Calculated properties

Within DFT-LDA, K2Ti2O5 [C2/m] (remark: doubtful: it includes the strain energy of another functional's geometry) is found to have an E_form of -2.98 eV atom⁻¹.
tetragonal Al₃Cu₄ [I4/mmm] was studied in GGA-PBEsol, where its E_form equals -0.17 eV atom⁻¹.
tetragonal NbIr₂Al₃ [P4/mmm] was studied in PET-OMat-S (machine-learned potential), where its E_form equals -0.73 eV atom⁻¹.
Ti4VGe3 [I4/mcm] was studied in N12 (remark: doubtful: it includes the strain energy of another functional's geometry), where its E_form equals -0.79 eV atom⁻¹.
Within WC, rhombohedral V₆C₃O [R3] (remark: doubtful: it includes the strain energy of another functional's geometry) is found to have an E_form of -0.83 eV atom⁻¹.
Within HSE06+D3(BJ), rhombohedral PSe₂ [R3̄m] is found to have an E_form of 0.02 eV atom⁻¹.
Within DFT-LDA, rhombohedral Sc₂MnTiO₆ [R3] (remark: doubtful: it includes the strain energy of another functional's geometry) is found to have an E_form of -3.44 eV atom⁻¹.
trigonal HfTi₃Sn₂ [P3̄m1] (P3̄m1 ordered phase, 43% dissimilar pairs) was studied in GGA-PBEsol, where its E_form equals -0.34 eV atom⁻¹.
Within GGA-PBEsol, triclinic SnCdGe₂As₄ [P1] is found to have an E_form of 0.04 eV atom⁻¹.
Within BEEF-vdW, triclinic C₁₈H₁₂P₄ [P1̄] (remark: doubtful: it includes the strain energy of another functional's geometry) is found to have an E_form of 0.13 eV atom⁻¹.
rhombohedral Sr₂PtNiO₆ [R3̄] was studied in GGA-PBEsol, where its E_form equals -1.61 eV atom⁻¹.
monoclinic TaNb₂Ni₂Al₇ [Cm] was studied in PET-OMat-S (machine-learned potential), where its E_form equals -0.30 eV atom⁻¹.